## YMoSe3 in #156, 2D slab, 1 layer
PBE+rVV10L results
calculated E_gap: 0.00 eV

## Sr, thin film exposing the (10-10) face, about 7 Å thick
DFT-LDA results
calculated E_gap: 0.00 eV